DFT results

Task: estimate the r2SCAN+rVV10//rev-vdW-DF2 result for SiH<sub>3</sub>* → SiH<sub>2</sub>* + H* on Si-terminated IrSi(011) (b < a < c) with 15.3 Si nm⁻² preadsorbed (cell cross-section 1.57 nm^2) (remark: not checked against measurements; the surface itself rearranges; the layer is metastable).
Answer: reaction energy (each species adsorbed separately) -0.66 eV

Q: What does r2SCAN molecular dynamics give for the recoil ejection of SiH2 from the surface of (100) silicon substrate, originally bare with buckled dimers in a p(2×2) pattern, that has taken up 5.1 × 10¹⁴ HBr/cm² (1.18 nm² cell, 0 K, one simulation of a 6.18 eV kick along the outward normal to the whole SiH<sub>2</sub> unit, which is anchored by 2 Si-Si bonds and whose Si sits 2.05 Å below the top atom)?
A: The rise of the SiH2 (at 8.63 fs) is 0.53 Å, the rise of the SiH2 (at 18.73 fs) is 1.05 Å, the rise of the SiH2 (at 31.42 fs) is 1.55 Å, the rise of the SiH2 (at 48.87 fs) is 2.01 Å, the rise of the SiH2 (at 75.27 fs) is 2.50 Å and the rise of the SiH2 (at 106.07 fs) is 3.02 Å.